Simulation summary

[r2SCAN] cubic intermetallic ScZn₃ (Fm3̄m): cell length a = 6.302 angstrom, theoretical density = 6.398 g cm⁻³, avg. NN distance rNN = 2.729 angstrom
[r2SCAN] trigonal CdSb₂ (cadmium antimonide) (P3̄m1): cell length a = 4.187 angstrom, unit cell dimension c = 5.573 angstrom, theoretical density = 6.984 g cm⁻³, avg. NN distance rNN = 3.019 angstrom
[r2SCAN] Ti2FeIr2PdAl2 (P-4m2), -1% biaxial strain in the (001) plane: cell length a = 4.173 angstrom, unit cell dimension c = 6.384 angstrom, theoretical density = 10.40 g cm⁻³, avg. NN distance rNN = 2.599 angstrom, shortest Ti–X distance (X in the first shell) = 2.572 angstrom, longest Ti bond length in the first coordination shell = 3.318 angstrom
[HSE06] tetragonal CsLiWO₄ (cesium lithium tungsten oxide) (I4̄): cell length a = 5.946 angstrom, unit cell dimension c = 8.316 angstrom, theoretical density = 4.378 g cm⁻³, avg. NN distance rNN = 2.003 angstrom
[r2SCAN] orthorhombic In₄GaAsSb₄ (Imm2), +2.4% biaxial strain in the (001) plane: cell length a = 4.624 angstrom, b = 4.624 angstrom, unit cell dimension c = 31.11 angstrom, theoretical density = 5.447 g cm⁻³, avg. NN distance rNN = 2.764 angstrom, shortest Sb–X distance (X in the first shell) = 2.720 angstrom
[HSE06] rhombohedral MgTiN₂ (magnesium titanium nitride) (R3̄m): cell length a = 2.998 angstrom, unit cell dimension c = 14.90 angstrom, theoretical density = 4.303 g cm⁻³, avg. NN distance rNN = 2.100 angstrom, shortest Ti–X distance (X in the first shell) = 2.069 angstrom, longest Ti bond length in the first coordination shell = 2.069 angstrom
[HSE06] rhombohedral Cd₃ZnSTe₃ (R3m), +3% biaxial strain in the (11-20) plane: cell length a = 4.519 angstrom, unit cell dimension c = 45.03 angstrom, theoretical density = 5.254 g cm⁻³, avg. NN distance rNN = 2.697 angstrom, shortest S–X distance (X in the first shell) = 2.582 angstrom, longest S bond length in the first coordination shell = 2.734 angstrom
[r2SCAN] monoclinic Li₅AuO₄ (lithium gold oxide) (C2/m): cell length a = 4.690 angstrom, b = 9.443 angstrom, unit cell dimension c = 4.686 angstrom, theoretical density = 4.846 g cm⁻³, avg. NN distance rNN = 1.951 angstrom, lattice parameter β (conventional cell) = 102.5 degrees
[r2SCAN] SrMgZnGa2 (I-4m2), at 3 GPa: cell length a = 4.320 angstrom, unit cell dimension c = 11.13 angstrom, theoretical density = 5.064 g cm⁻³, avg. NN distance rNN = 2.717 angstrom, shortest Sr–X distance (X in the first shell) = 3.299 angstrom, longest Sr bond length in the first coordination shell = 3.523 angstrom
[r2SCAN+D3(BJ)] ZrSe2Cl2 (P-1): cell length a = 6.485 angstrom, b = 6.905 angstrom, unit cell dimension c = 7.149 angstrom, theoretical density = 4.167 g cm⁻³, avg. NN distance rNN = 2.465 angstrom
[r2SCAN] rhombohedral In₅NP₂As₂ (R3m), at 4 GPa: cell length a = 4.035 angstrom, unit cell dimension c = 49.83 angstrom, theoretical density = 5.672 g cm⁻³, avg. NN distance rNN = 2.426 angstrom, shortest In–X distance (X in the first shell) = 2.144 angstrom, longest In bond length in the first coordination shell = 2.582 angstrom
[r2SCAN] tetragonal B₅N₄P (I4̄): cell length a = 6.049 angstrom, unit cell dimension c = 3.823 angstrom, theoretical density = 3.349 g cm⁻³, avg. NN distance rNN = 1.619 angstrom, shortest B–X distance (X in the first shell) = 1.592 angstrom, longest B bond length in the first coordination shell = 1.840 angstrom
[PBEsol] rhombohedral In₇As₂Sb₅ (R3m), +1.5% uniaxial strain along [11-20]: cell length a = 4.522 angstrom, unit cell dimension c = 77.32 angstrom, theoretical density = 5.625 g cm⁻³, avg. NN distance rNN = 2.742 angstrom, shortest Sb–X distance (X in the first shell) = 2.797 angstrom, longest Sb bond length in the first coordination shell = 2.835 angstrom
[r2SCAN] monoclinic CdHg₂S₂Se (C2): cell length a = 7.040 angstrom, b = 4.424 angstrom, unit cell dimension c = 9.803 angstrom, theoretical density = 7.177 g cm⁻³, avg. NN distance rNN = 2.425 angstrom, lattice parameter β (conventional cell) = 95.56 degrees
[r2SCAN] BaIrRhB2 (I-4m2): cell length a = 3.923 angstrom, unit cell dimension c = 11.45 angstrom, theoretical density = 8.554 g cm⁻³, avg. NN distance rNN = 2.379 angstrom
[PBEsol] CuAu-ordered GaAlN2 (P-4m2), at 12 GPa: cell length a = 3.086 angstrom, unit cell dimension c = 4.339 angstrom, theoretical density = 5.011 g cm⁻³, avg. NN distance rNN = 1.874 angstrom, shortest Ga–X distance (X in the first shell) = 1.912 angstrom, longest Ga bond length in the first coordination shell = 1.912 angstrom